crystal; symmetry; system; theory; remark; result
RhCo2Ru2Al5; P4/mmm; -; LAK; doubtful; density of states within about 0.2 eV of the Fermi level 0.356 states/eV per atom
ZnRhF6; R-3; -; PBEsol; -; "density of states within about 0.2 eV of the Fermi level 0.822 states/eV per atom; spin polarisation near the Fermi level -95.44 %; largest spin moment on one atom 0.516 μB"
Ba4Zn3Al; Pmm2; [100]–[001] shear strain: +0.75%; BEEF-vdW; -; density of states within about 0.2 eV of the Fermi level 0.806 states/eV per atom
HfTaSnSe6; Cm; -; rev-vdW-DF2; -; density of states within about 0.2 eV of the Fermi level 0.261 states/eV per atom
BaMoSe3; P63/mmc; at 4 GPa; PBEsol; -; "density of states within about 0.2 eV of the Fermi level 0.453 states/eV per atom; spin polarisation near the Fermi level 54.65 %; largest spin moment on one atom 1.016 μB"
PdNi2AuIn2; Cmmm; -; LDA (VWN); -; density of states within about 0.2 eV of the Fermi level 0.626 states/eV per atom
CrSi; P213; -1.5% biaxial strain in the (111) plane; LAK; -; density of states within about 0.2 eV of the Fermi level 0.893 states/eV per atom
Hf4N3; C2/m; -3% equibiaxial strain in (001), other strain components zero; SG4; -; "density of states within about 0.2 eV of the Fermi level 0.309 states/eV per atom; energy relative to the unstrained cell 44.00 meV/atom; mean in-plane stress, positive in tension -19.42 GPa"